Crystal, Space group, Functional, Result
caesium tetrathiomolybdate, Pnma, r²SCAN+rVV10, Bader volume averaged over Cs sites 37.2 Å3; Bader volume averaged over Mo sites 14.5 Å3; Bader volume averaged over S sites 35.0 Å3
BTe2Ti4, I4/m, r²SCAN, Bader volume averaged over Ti sites 11.7 Å3; Bader volume averaged over B sites 12.9 Å3; Bader volume averaged over Te sites 32.4 Å3
LiNiNpS3, P21/m, r²SCAN, Bader volume averaged over Li sites 4.1 Å3; Bader volume averaged over Ni sites 12.6 Å3; Bader volume averaged over Np sites 19.8 Å3; Bader volume averaged over S sites 30.2 Å3
B13C2Na, Imma, r²SCAN, Bader volume averaged over Na sites 7.6 Å3; Bader volume averaged over B sites 6.8 Å3; Bader volume averaged over C sites 14.5 Å3
La2SrTe4, Cmcm, r²SCAN+rVV10, Bader volume averaged over Sr sites 21.8 Å3; Bader volume averaged over La sites 23.6 Å3; Bader volume averaged over Te sites 49.4 Å3
Sr2AgGa3Sn4, P-4m2, r²SCAN, Bader volume averaged over Sr sites 21.6 Å3; Bader volume averaged over Ag sites 25.0 Å3; Bader volume averaged over Ga sites 23.0 Å3; Bader volume averaged over Sn sites 30.9 Å3
Ca4GaIr, C2/c, r²SCAN, Bader volume averaged over Ca sites 17.8 Å3; Bader volume averaged over Ir sites 38.6 Å3; Bader volume averaged over Ga sites 60.0 Å3
Rh3Y2Zr, P-3m1, r²SCAN, Bader volume averaged over Y sites 14.2 Å3; Bader volume averaged over Zr sites 14.3 Å3; Bader volume averaged over Rh sites 24.2 Å3
F7PaRb2, C2/c, r²SCAN, Bader volume averaged over Rb sites 25.3 Å3; Bader volume averaged over Pa sites 13.8 Å3; Bader volume averaged over F sites 14.5 Å3
Cr9Fe3O19Sr, P63/mmc, r²SCAN+U, Bader volume averaged over Sr sites 16.5 Å3; Bader volume averaged over Fe sites 9.3 Å3; Bader volume averaged over Cr sites 7.6 Å3; Bader volume averaged over O sites 11.7 Å3
Zr3CBiN, P-3m1, r²SCAN, Bader volume averaged over Zr sites 13.5 Å3; Bader volume averaged over C sites 15.0 Å3; Bader volume averaged over Bi sites 29.6 Å3; Bader volume averaged over N sites 13.1 Å3
La5Bi4As, I4/mmm, r²SCAN+rVV10, Bader volume averaged over La sites 24.8 Å3; Bader volume averaged over Bi sites 46.3 Å3; Bader volume averaged over As sites 40.7 Å3